Computed values

triclinic GeC2N2S2 (P-1) (in the unit cell of SnC2N2S2) was studied in DD-r2SCANH+SOC, where its calculated smallest direct gap equals 3.684 eV.
Within TASK, orthorhombic Pb2HfZrO6 (Imm2) is found to have a mean electron mass of 0.45 m_e.
Sn2Si2Ge (R3m) was studied in PBEsol (remark: without LO-TO splitting), where its top optical phonon equals 394 cm-1.
monoclinic Sc4HfTiIr6 (C2/m) was studied in r2SCAN, where its mean distance from Hf to its 14 nearest neighbours equals 2.962 Å and its mean distance from Ti to its 14 nearest neighbours equals 2.946 Å.
Within WC, RbSnSb (R3m) is found to have a calculated band gap of 0.27 eV.
Within HISS, tetragonal NbPtAl2 (P4/mmm) ([001] axis strained uniaxially by +0.75%) is found to have a calculated band gap of 0.00 eV.
tetragonal Al2SnS (I-42d) was studied in EV93, where its calculated band gap equals 1.21 eV.
Na4H4TeS3 (P1) was studied in r2SCAN, where its lowest optical phonon at the zone centre (negative if imaginary) equals 46.04 cm⁻¹, its mean electronic relative permittivity equals 4.408 and its long-wavelength refractive index (mean over directions) equals 2.099.
rhombohedral Zr2ZnN (R-3m) was studied in r2SCAN+D3(BJ)-ATM, where its volume equals 15.9 Å³/atom.
CdAgRhH6 (F-43m) was studied in optB88-vdW, where its calculated smallest direct gap equals 2.923 eV.
Within r2SCANh, YSc2GaN4 (Cmmm) (-1.6% biaxial strain in the (001) plane) is found to have a calculated band gap of 1.42 eV.
monoclinic scandium(III) telluride (C2/c) was studied in PET-OMAD-S (machine-learned potential), where its lowest optical phonon at the zone centre (negative if imaginary) equals 41.34 cm⁻¹.